{"formula": "Hf2CO", "sg": "P4/mmm", "xc": "DFT-HSE06", "volume [Å³ per atom]": 12}
{"formula": "CdSiN₂", "sg": "I4̄2d, no. 122", "xc": "HSE06+BSE", "refractive index at 589 nm with excitons": 2.377}
{"formula": "MoPt₃", "sg": "Pmmn, no. 59", "case": "-0.8% (100) biaxial strain", "xc": "PET-OMat-S (machine-learned potential)", "energy relative to the unstrained cell [meV/atom]": 2.838, "mean in-plane stress, positive in tension [GPa]": -3.889}
{"formula": "Sm₂Rh₆BC", "sg": "Fm3̄m, no. 225", "xc": "DFT-HSE06", "density of states within about 0.2 eV of the Fermi level [states/eV per atom]": 1.348, "spin polarisation near the Fermi level [%]": 94.06, "largest spin moment on one atom [μB]": 5.256}
{"formula": "Cu₅Al₃", "sg": "Cmmm, no. 65", "xc": "DFT-HSE06", "remark": "doubtful: it includes the strain energy of another functional's geometry", "energy of formation [eV per atom]": -0.2}
{"formula": "cadmium selenide", "sg": "P4₂/mnm, no. 136", "case": "under +3.6% shear between [110] and [001]", "xc": "MACE-MPA-0 (machine-learned potential)", "energy relative to the unstrained cell [meV/atom]": 1.403, "shear stress [GPa]": 0.394}
{"formula": "BaMgAsF", "sg": "P4/nmm, no. 129", "xc": "N12-SX", "calculated smallest direct gap [eV]": 1.998}
{"formula": "K₂TlPO₄", "sg": "Imm2, no. 44", "xc": "DFT-r2SCAN", "volume [Å³ per atom]": 17}
{"formula": "Ga₃BN₄", "sg": "Cm, no. 8", "xc": "mTASK", "calculated band gap [eV]": 3.3}
{"formula": "Tl₂Ga₂SSe₃", "sg": "R3m, no. 160", "xc": "optB86b-vdW", "remark": "doubtful: it includes the strain energy of another functional's geometry", "energy of formation [eV per atom]": -0.3}
{"formula": "WNi₃In₂", "sg": "P4/mmm, no. 123", "xc": "PET-OMat-S (machine-learned potential)", "energy of formation [eV per atom]": 0.0}
{"formula": "Na₂HgBrCl₃", "sg": "Amm2, no. 38", "xc": "BEEF-vdW", "mean electron mass [electron masses]": 0.49}
{"formula": "MgZr₂Al", "sg": "P4/mmm, no. 123", "xc": "PET-OMAD-S (machine-learned potential)", "elastic constant C44 [GPa]": 64.73, "Poisson's ratio (Hill average)": 0.310, "longitudinal speed of sound in a polycrystal [km/s]": 5.173, "transverse speed of sound in a polycrystal [km/s]": 2.715, "elastic Debye temperature [K]": 331.8}
{"formula": "SiP", "sg": "P-3m1", "xc": "HSE12s", "remark": "doubtful: it includes the strain energy of another functional's geometry", "energy relative to the R-3m structure [meV/atom]": 3.09}
{"formula": "Sc₅Te", "sg": "P4/mmm, no. 123", "xc": "HISS", "density of states within about 0.2 eV of the Fermi level [states/eV per atom]": 0.824}
{"formula": "Y3PdAg2", "sg": "P4/mmm", "case": "at 1.5 GPa", "xc": "DFT-HSE06", "calculated band gap [eV]": 0.0}
{"formula": "PtNiCu₆", "sg": "P4/mmm, no. 123", "xc": "AM05", "energy of formation [eV per atom]": -0.1}
{"formula": "beta-cobalt pyrophosphate", "xc": "PBEsol+SOC", "net moment [μB per atom]": 0.5}
{"formula": "Ir₅Tl", "sg": "Cmmm, no. 65", "xc": "DFT-PBEsol", "energy of formation [eV per atom]": 0.3}
{"formula": "ZrAlGa₂", "sg": "P4/mmm, no. 123", "xc": "SevenNet-l3i5 (machine-learned potential)", "volume [Å³ per atom]": 17}
{"formula": "Hf2TiN", "sg": "P63/mmc", "xc": "DFT-PBEsol", "volume [Å³ per atom]": 16}
{"formula": "Ba₂SrCaS₄", "sg": "P2/m, no. 10", "xc": "DFT-PBEsol", "hole mass (harmonic mean over directions) [m_e]": 0.548, "shear modulus (Hill average) [GPa]": 30.04, "Young's modulus (Hill average) [GPa]": 75.28, "Poisson's ratio (Hill average)": 0.253, "longitudinal speed of sound in a polycrystal [km/s]": 4.805}
{"formula": "rhodium", "sg": "Im3̄m, no. 229", "xc": "DFT (LDA)", "net moment [μB per atom]": 0.0}
{"formula": "calcium iodide", "sg": "P6̄2m, no. 189", "measured": "CaI2 (P-3m1): density = 3.96 g/cm³ (288 to 298 K)", "xc": "DFT-r2SCAN", "density [g/cm³]": 4.620, "mean distance to the nearest neighbour [Å]": 3.321, "lattice constant a [Å]": 8.592, "lattice constant c [Å]": 4.956, "mean distance from the Ca site to its 9 nearest neighbours [Å]": 3.445}
{"formula": "MgYCo₄", "sg": "F4̄3m, no. 216", "xc": "BEEF-vdW", "lowest optical phonon at the zone centre (negative if imaginary) [cm⁻¹]": 137.6}
{"formula": "GaAlB3N5", "sg": "R3m", "case": "at 20 GPa", "xc": "DFT-HSE06", "remark": "without LO-TO splitting", "top optical phonon [cm⁻¹]": 1323}
{"formula": "NbOsSb", "sg": "F4̄3m, no. 216", "xc": "DFT-HSE06", "mean electron mass [electron masses]": 0.30}
{"formula": "tricopper silicide", "sg": "P6₃/mmc, no. 194", "xc": "r²SCAN+rVV10", "density of states within about 0.2 eV of the Fermi level [states/eV per atom]": 0.248, "energy relative to the I4/mmm structure [meV/atom]": -11.86}
{"formula": "NbPt₂Al", "sg": "P4/mmm, no. 123", "xc": "DFT-HSE06", "volume [Å³ per atom]": 15}
{"formula": "CdZnSeTe", "sg": "Cc, no. 9", "xc": "DFT-r2SCAN", "remark": "without LO-TO splitting", "top optical phonon [cm⁻¹]": 204}
{"formula": "MgLaAg₂Hg₂", "sg": "P3̄m1, no. 164", "xc": "HISS", "volume [Å³ per atom]": 24}
{"formula": "NaAgAu₂Se₂", "sg": "C2/m, no. 12", "xc": "DFT-PBEsol", "volume [Å³ per atom]": 25}